First-principles data

| formula | symmetry | system | theory | remark | result |
|---|---|---|---|---|---|
| LaBiO2Br2 | P4mm, No. 99 | - | r2SCAN+rVV10 shifted to the HSE06 gap | - | ordinary refractive index at 589 nm 2.42; refractive index along the c axis at 589 nm 2.29 |
| Ag3Rh(PO4)2 | C2/m, No. 12 | - | r2SCAN shifted to the HSE06 gap | - | refractive index n for 589 nm light polarised at 22° to the c axis 2.05; n (E ∥ b, λ = 589 nm) 2.09; real part of the refractive index at 589 nm with the electric field 25° off the a axis 2.10 |
| Rh6In2N | Fm-3m, No. 225 | - | r2SCAN meta-GGA | metallic, and in good metals electrons carry most of the heat | B/G ratio 2.55; longitudinal elastic wave velocity (vl) 5.49 km/s; transverse wave speed cT 2.79 km/s; average elastic wave velocity vm 3.12 km/s; θ_Debye 384 K; minimum lattice thermal conductivity 1.1 W/mK |
| La2Ni4PdGa3 | P-4m2, No. 115 | - | r2SCAN meta-GGA | metallic, and in good metals electrons carry most of the heat | B/G ratio 4.46; longitudinal elastic wave velocity (vl) 4.24 km/s; transverse wave speed cT 1.76 km/s; average elastic wave velocity vm 1.99 km/s; θ_Debye 229 K; minimum lattice thermal conductivity 0.65 W/mK |
| C9H12N2O | P21 | - | r2SCAN+rVV10 | - | CBM effective mass 3.30 m_0 |
| MgZr3C | Cmcm, No. 63 | - | r2SCAN meta-GGA | - | hyperbolic bandwidth 0.00 eV; average interband dielectric loss factor ε″ over the 800–2500 nm band 29 |
| Rb2LiGaCl6 | P-3m1, No. 164 | - | r2SCAN+rVV10 | - | average Bader volume of Rb 27.7 Å³; average Bader volume of Li 3.4 Å³; average Bader volume of Ga 8.9 Å³; average Bader volume of Cl 29.8 Å³ |
| Sr2Zn4InSi3 | P-4m2, No. 115 | - | r2SCAN meta-GGA | - | atomic volume 20.1 Å3/atom |
| Zn7Al6 | R-3m | - | r2SCAN meta-GGA | - | CIE L* 96; a* 0.00; CIE 1976 b* coordinate 0.00; CIELAB chroma C* 0.00 |
| ScIrF6 | R-3, No. 148 | - | r2SCAN meta-GGA | - | avg. Bader charge (Sc) 2.27 e; avg. Bader charge (Ir) 1.82 e; avg. Bader charge (F) -0.68 e |
| Zr2Ni6Ga | P-3m1, No. 164 | - | r2SCAN meta-GGA | - | Zr-4d N(EF) per eV per Zr atom 0.60; Ni-3d N(EF) per eV per Ni atom 0.43; Ga-4s N(EF) per eV per Ga atom 0.047; Ga-4p N(EF) per eV per Ga atom 0.25 |
| (H3O)SbF6 | I213 | 121Sb Mössbauer spectrum | r2SCAN+rVV10 | - | isomer shift at Sb nuclei (InSb standard) 10.08 mm/s; quadrupole coupling eQV_zz at the Sb site -0.37 mm/s; antimony electric field gradient (Vzz) 0.84 ×10²¹ V/m²; Sb-site field-gradient asymmetry parameter 0.00 |